First-principles data

Calculations on the lithium iron fluoride Li2FeF4 [Pbam] with r2SCAN+U (remark: the magnetic order is undecided) yield a magnetic moment of 0.57 μB per atom. Calculations on NiSi [P6/mmm] with r2SCAN meta-GGA yield a shear modulus of 90 GPa and a Young's modulus of 232 GPa. When NiSi (Pnma) is measured, the Young's modulus is 132 GPa (average in polycrystalline thin film). Calculations on the (01-12) surface of CoRhO3 [R3c] (no spin) with r2SCAN meta-GGA (remark: may be polar) yield a surface energy of 1.68 J/m². Calculations on CuP2 [P21/c] with HSE06 hybrid DFT yield a computed least direct gap of 1.55 eV. With r2SCAN+U, we obtain for the (112) surface of SrGdMnCrO6 [P21] (remark: may be polar) a surface energy of 1.45 J/m². Calculations on Y2Ge3N4 [Pma2] with r2SCAN meta-GGA yield a magnetic moment of 0.00 μB per atom. Calculations on BaSnMoO6 [P-1] with r2SCAN meta-GGA yield a formation energy of -2.39 eV per atom. With r2SCAN meta-GGA, we obtain for Ti2Co3RhIn2 [P4/nmm] a bulk modulus of 159 GPa. With r2SCAN+rVV10, we obtain for Ga2HfTe5 [Cmcm] (no spin) a formation energy of -0.55 eV per atom. With r2SCAN meta-GGA, we obtain for Bi2 Ru2 Si1 Sr1 [P2_1/m] a density of 8.61 g/cm³, an energy above competing phases of 88 meV/atom, a cohesive energy of 4.42 eV/atom and a states at Fermi level of 0.48 per eV per atom. With r2SCAN meta-GGA, we obtain for the strontium yttrium hafnium nitride SrY3HfN5 [P2/m] a density of 6.90 g/cm³, an energy above competing phases of 19 meV/atom and a cohesive energy of 6.25 eV/atom. Calculations on the yttrium aluminum selenide YAl3Se6 [P2/m] with r2SCAN+rVV10 yield a volume of 27.2 Å³ per atom.